First-principles data

At the HLE17 level, tetragonal Nb$_{3}$Ta$_{2}$Zr (P4/mmm, No. 123) shows a DOS within ~0.4 eV of E$_{F}$ of 1.520 states/eV per atom.
At the DFT-PBEsol level, MgAu8Ga2 (P-1) shows a DOS within ~0.4 eV of E$_{F}$ of 0.260 states/eV per atom.
At the DFT (LDA) level, a neutral V$_\text{Si}$ center (site 8 of 8) in monoclinic Si$_{2}$CGe (Cm, No. 8) (48 atoms/cell) shows a DOS within ~0.4 eV of E$_{F}$ of 0.165 states/eV per atom.
At the N12 level, Sn substituting for Al in Ti5Al2C3 (R-3m) (1 in 8) shows a DOS within ~0.4 eV of E$_{F}$ of 0.360 states/eV per atom.
At the DFT-PBEsol level, a neutral Pd$_\text{i}$ center in tetragonal Zn$_{4}$PdIr$_{2}$ (I4/mmm, No. 139) (28 atoms/cell) shows a DOS within ~0.4 eV of E$_{F}$ of 0.294 states/eV per atom.
According to r2SCAN+rVV10, Nb2MnPd (P4/mmm) has a DOS within ~0.4 eV of E$_{F}$ of 0.702 states/eV per atom.
According to r2SCAN+D3(BJ), orthorhombic Pt$_{4}$VTa$_{3}$ (Fmm2, No. 42) has a DOS within ~0.4 eV of E$_{F}$ of 0.571 states/eV per atom, a spin polarization near the Fermi level of -20.00 %, a maximum local spin moment of 1.477 Bohr magnetons and a mixing energy relative to VPt and TaPt in the Pmma structure of -28.09 meV atom⁻¹.
At the r2SCAN+D3(BJ)-ATM level, a neutral V$_\text{Mg}$ center in hexagonal RhMg$_{2}$Si (P6$_{3}$/mmc, No. 194) (32 atoms/cell) (remark: doubtful) shows a DOS within ~0.4 eV of E$_{F}$ of 0.321 states/eV per atom.
At the DFT-PBEsol level, a Sb$_\text{Pt}$ center in orthorhombic PtTe$_{5}$ (Cmmm, No. 65) (1 in every 6 substituted) (remark: doubtful) shows a DOS within ~0.4 eV of E$_{F}$ of 0.395 states/eV per atom.
At the optB88-vdW level, orthorhombic Cu$_{5}$Pd$_{6}$Ta (Cmmm, No. 65) shows a DOS within ~0.4 eV of E$_{F}$ of 0.356 states/eV per atom.
At the r2SCAN+rVV10 level, Cu substituting for Co in BaCoGa6 (P4/mmm) (1 in 4) shows a DOS within ~0.4 eV of E$_{F}$ of 0.423 states/eV per atom.
At the BEEF-vdW level, VPt2Pd6 (Fmmm) shows a DOS within ~0.4 eV of E$_{F}$ of 1.089 states/eV per atom.
According to r2SCAN+SOC, MgSnIn4Se8 (R3m) has a DOS within ~0.4 eV of E$_{F}$ of 0.192 states/eV per atom.
According to DFT (LDA), Ti9FeAu17 (I4mm) has a DOS within ~0.4 eV of E$_{F}$ of 0.579 states/eV per atom.
According to DFT-HSE06, a neutral Nb vacancy in Nb4InTe4Se4 (F-43m) (52-atom cell) (remark: doubtful: the cells may differ in a second way, such as a distortion that only some of them made, so their differences needn't come from the stated change) has a DOS within ~0.4 eV of E$_{F}$ of 0.354 states/eV per atom.
According to SCAN, a Sc$_\text{W}$ center in monoclinic WP$_{2}$ (C2/m, No. 12) (with 25% scandium) (remark: doubtful: the average over energy may be far from the value at the Fermi level itself, and can even change the other way) has a DOS within ~0.4 eV of E$_{F}$ of 0.272 states/eV per atom.
According to DFT-r2SCAN, a Hf$_\text{V}$ center in cubic WV$_{6}$Si (Pm$\bar{3}$, No. 200) (1 in every 24 substituted) has a DOS within ~0.4 eV of E$_{F}$ of 0.911 states/eV per atom.
At the DFT-r2SCAN level, a neutral V$_\text{Al}$ center (site 1 of 9) in trigonal Al$_{3}$NiPt (P3m1, No. 156) (45 atoms/cell) shows a DOS within ~0.4 eV of E$_{F}$ of 0.262 states/eV per atom.
At the DFT-PBEsol level, a neutral As$_\text{Zn}$ center in monoclinic HfZnLaAs$_{3}$ (P2$_{1}$/m, No. 11) (24 atoms/cell) shows a DOS within ~0.4 eV of E$_{F}$ of 0.277 states/eV per atom.
According to SCAN+rVV10, tetragonal Ta$_{2}$Se (P4/nmm, No. 129) has a DOS within ~0.4 eV of E$_{F}$ of 0.547 states/eV per atom.
At the DFT-HSE06 level, a Ni$_\text{Pd}$ center in orthorhombic PdNbSi (Pnma, No. 62) (1 in every 8 substituted) shows a DOS within ~0.4 eV of E$_{F}$ of 0.414 states/eV per atom.
At the DFT-r2SCAN level, a N$_\text{O}$ center (site 1 of 3) in monoclinic RuO$_{2}$ (C2/m, No. 12) (1 in every 24 substituted) shows a DOS within ~0.4 eV of E$_{F}$ of 0.598 states/eV per atom.
At the DFT-r2SCAN level, a neutral Sc$_\text{W}$ center in tetragonal Ru$_{5}$WSc$_{4}$ (P4/mmm, No. 123) (40 atoms/cell) shows a DOS within ~0.4 eV of E$_{F}$ of 0.569 states/eV per atom.
At the mBEEF level, tetragonal Ir$_{3}$MoTi$_{4}$ (I4/mmm, No. 139) shows a DOS within ~0.4 eV of E$_{F}$ of 0.590 states/eV per atom.